We ran r²SCAN+rVV10 on RbF·H2O in Pnma and found that its ρ is 3.02 g/cc, its E_compound − E_competing phases is -16 meV atom⁻¹ and its E_coh per atom is 3.67 eV/atom.
When Ti3AlO in Cmcm is calculated with DFT-r2SCAN, the ρ is 4.52 g/cc, the E_compound − E_competing phases is 2 meV atom⁻¹, the E_coh per atom is 5.48 eV/atom and the DOS at the Fermi level is 0.57 per eV per atom.
We ran DFT-r2SCAN on Hf₄Ca₄O₁₁ in Pm, No. 6 and found that its ρ is 6.86 g/cc, its E_compound − E_competing phases is 68 meV atom⁻¹ and its E_coh per atom is 6.89 eV/atom.
When Zn2Sn2Sb3As in C2 is calculated with r²SCAN+rVV10, the ρ is 5.69 g/cc, the E_compound − E_competing phases is 11 meV atom⁻¹ and the E_coh per atom is 2.81 eV/atom.
We ran r²SCAN+rVV10 on Sr14Nb6O29 in P1 and found that its ρ is 4.95 g/cc, its E_compound − E_competing phases is 60 meV atom⁻¹ and its E_coh per atom is 6.23 eV/atom.
As measured, In2BaSb4 (Pnma) has a density of 6.327 g/cm³ (orthorhombic, calculated from lattice parameters). We ran DFT-r2SCAN on In₂BaSb₄ in Pnma, No. 62 and found that its ρ is 6.07 g/cc, its E_compound − E_competing phases is 18 meV atom⁻¹ and its E_coh per atom is 2.94 eV/atom.
When Pd4Au3Ga in I4/mmm is calculated with DFT-r2SCAN, the ρ is 14.27 g/cc, the E_compound − E_competing phases is 15 meV atom⁻¹, the E_coh per atom is 3.96 eV/atom and the DOS at the Fermi level is 0.16 per eV per atom.
We ran DFT-r2SCAN on Al₄Dy₃ in Immm, No. 71 and found that its ρ is 6.22 g/cc, its E_compound − E_competing phases is 36 meV atom⁻¹ and its DOS at the Fermi level is 0.48 per eV per atom.
When Ga₃Ti₅O in P6₃/mcm, No. 193 is calculated with DFT-PBEsol, the ρ is 6.08 g/cc, the E_compound − E_competing phases is -12 meV atom⁻¹ and the DOS at the Fermi level is 0.65 per eV per atom.
When CuSb in P6₃/mmc, No. 194 is calculated with DFT-r2SCAN, the ρ is 7.99 g/cc, the E_compound − E_competing phases is 40 meV atom⁻¹, the E_coh per atom is 3.18 eV/atom and the DOS at the Fermi level is 0.44 per eV per atom.
When Ga₃Fe₂Ge in Fd3̄m, No. 227 is calculated with DFT-r2SCAN, the ρ is 7.76 g/cc, the E_compound − E_competing phases is 194 meV atom⁻¹ and the E_coh per atom is 3.52 eV/atom.
We ran DFT-r2SCAN on CaYZn4 in Immm and found that its ρ is 5.26 g/cc, its E_compound − E_competing phases is 16 meV atom⁻¹, its E_coh per atom is 2.38 eV/atom and its DOS at the Fermi level is 0.48 per eV per atom.
When HfSc₃O in Pm3̄m, No. 221 (no spin) is calculated with r²SCAN+rVV10, the ρ is 6.04 g/cc, the E_coh per atom is 5.58 eV/atom and the DOS at the Fermi level is 1.486 per eV per atom.
When La4HfN5 in C2/m is calculated with DFT-r2SCAN, the ρ is 7.92 g/cc, the E_compound − E_competing phases is 33 meV atom⁻¹, the E_coh per atom is 6.20 eV/atom and the DOS at the Fermi level is 0.18 per eV per atom.
In experiments on Ga3Sr3N5 (P-1), the density is 5.322 g/cm³ (triclinic, X-ray density). We ran DFT-r2SCAN on Ga₃Sr₃N₅ in P1̄, No. 2 and found that its ρ is 5.33 g/cc, its E_compound − E_competing phases is -2 meV atom⁻¹ and its E_coh per atom is 4.19 eV/atom.
When Na2ZnS2 in Ibam is calculated with DFT-r2SCAN, the ρ is 2.80 g/cc, the E_compound − E_competing phases is 10 meV atom⁻¹ and the E_coh per atom is 3.08 eV/atom.
When Sn₂IrCa in Cmcm, No. 63 is calculated with optB86b-vdW, the ρ is 8.81 g/cc, the E_compound − E_competing phases is -44 meV atom⁻¹ and the DOS at the Fermi level is 0.38 per eV per atom.
When Pd₂BaS₄ in P2₁/m, No. 11 is calculated with DFT-r2SCAN, the ρ is 4.85 g/cc, the E_compound − E_competing phases is 187 meV atom⁻¹ and the E_coh per atom is 3.96 eV/atom.
When Cs3FeBr5 in I4/mcm is calculated with DFT-r2SCAN, the ρ is 3.96 g/cc, the E_compound − E_competing phases is -3 meV atom⁻¹ and the E_coh per atom is 3.13 eV/atom.
In the lab, LuAlO3 (Pnma) shows a density of 8.34 g/cm³ (perovskite, single crystal). We ran DFT-r2SCAN on LuAP (LuAlO₃) in Pnma, No. 62 and found that its ρ is 8.37 g/cc, its E_compound − E_competing phases is 8 meV atom⁻¹ and its E_coh per atom is 6.90 eV/atom.
We ran DFT-r2SCAN on ZnPt₅Mn₂ in Pbam, No. 55 and found that its ρ is 16.21 g/cc, its E_compound − E_competing phases is 4 meV atom⁻¹, its E_coh per atom is 5.14 eV/atom and its DOS at the Fermi level is 0.39 per eV per atom.
We ran DFT-r2SCAN on K2AuP in Cmcm and found that its ρ is 4.55 g/cc, its E_compound − E_competing phases is -60 meV atom⁻¹ and its E_coh per atom is 2.73 eV/atom.
Measurements on WSi2 (P6222) find a density of 10.12 g/cm³ (CrSi2 type (C40), X-ray density). We ran DFT-r2SCAN on hexagonal WSi2 in P6222 and found that its ρ is 9.97 g/cc, its E_compound − E_competing phases is 72 meV atom⁻¹ and its E_coh per atom is 6.00 eV/atom.
When Ni₅Mn in P4/mmm, No. 123 is calculated with DFT-r2SCAN, the ρ is 8.79 g/cc, the E_compound − E_competing phases is 9 meV atom⁻¹, the E_coh per atom is 4.54 eV/atom and the DOS at the Fermi level is 0.86 per eV per atom.